First-principles data

RuO4 on free-standing monolayer MoS2 with 1/16 of the top-layer S atoms removed, adsorbed as the whole molecule, 0.72 per square nanometre
functional: r2SCAN+rVV10
remark: at best metastable, as a reacted form is lower in r2SCAN+rVV10
smallest interatomic distance between non-bonded adsorbate Ru and surface S atoms: 3.68 angstrom
largest change in Ru-O bond length on adsorption: 0.014 angstrom